Simulation summary

According to r²SCAN+rVV10, amorphous ZrO2–TiO2–SiO2–HfO2 (58 mol% ZrO2, 26 mol% TiO2, 11 mol% SiO2, 5 mol% HfO2) (remark: a learned potential made the glass) has a volumetric mass density of 4.975 g/cm^3, a Young's modulus E of 121.710 GPa, a cation coordination number (mean) of 5.975, an average bond length of 2.046 Å and an energy of formation of -3.482 eV per atom. According to r2SCAN, amorphous Co68B32 (remark: a learned potential made the glass) has a volumetric mass density of 8.026 g/cm^3, an average coordination number Z of 11.86, an average bond length of 2.334 Å and an energy of formation of -0.023 eV per atom. According to HSE06, the Li interstitial in amorphous O45.45Si36.36N18.18 (mean over sites) (remark: this method failed its lab check in oxides; a learned potential made the glass; HSE06 spreads holes too much in silica; the carrier often lies away from the defect) has a (+/0) charge transition level above the VBM of 4.00 eV and a (+/0) charge transition level below the CBM of 1.46 eV. According to r2SCAN, amorphous Ni56Co29Si15 (at.%) (remark: a learned potential made the glass; some cells are partly ordered; this method failed its lab check) has a phonon contribution to the thermal conductivity at 300 K of 0.95 W/(m K). At the r2SCAN level, amorphous (La2O3)0.389(SiO2)0.486(TiO2)0.125 (remark: a learned potential made the glass) shows a ΔE_f of -3.443 eV per atom. According to r²SCAN+rVV10, amorphous Ge15P10Te35Se40 (at.%) (remark: a learned potential made the glass) has an isochoric specific heat capacity from harmonic phonons at 500 K of 0.271 kJ/(kg K) and an isochoric specific heat capacity from harmonic phonons at 600 K of 0.272 kJ/(kg K). According to r²SCAN with HSE06's shift, amorphous Si82N12O6 at 2.374 g/cm³ (remark: a learned potential made the glass; this method failed a lab check: refractive index) has a refractive index (633 nm) of 3.694. At the r²SCAN+rVV10 level, amorphous (Ta2O5)0.587(ZrO2)0.413 (remark: a learned potential made the glass) shows an isochoric specific heat capacity from harmonic phonons at 500 K of 0.379 kJ/(kg K) and an isochoric specific heat capacity from harmonic phonons at 600 K of 0.393 kJ/(kg K). According to r²SCAN+rVV10, amorphous SnO2–Ga2O3–In2O3 (54 mol% SnO2, 25.5 mol% Ga2O3, 20.4 mol% In2O3) (remark: a learned potential made the glass; this method failed its lab check; its conductivities tend to be low) has a κ_AF at 300 K of 0.800 W/(m K) and a thermal diffusivity (300 K) of 0.319 mm²/s. According to r²SCAN+rVV10, amorphous Si87B13 oxynitride with 57% N (remark: a learned potential made the glass) has a Born effective charge averaged over B atoms of 2.15 e, a Born effective charge averaged over N atoms of -2.19 e, a Born effective charge averaged over O atoms of -1.85 e and a Born effective charge averaged over Si atoms of 3.21 e. According to r2SCAN, amorphous Si0.91Ti0.09O1.5N0.33 (remark: a learned potential made the glass) has a calculated band gap including tail states of 2.369 eV. At the r2SCAN level, amorphous Ti50Cu29B21 (remark: a learned potential made the glass) shows an isochoric specific heat capacity from harmonic phonons at 500 K of 0.526 kJ/(kg K) and an isochoric specific heat capacity from harmonic phonons at 600 K of 0.536 kJ/(kg K).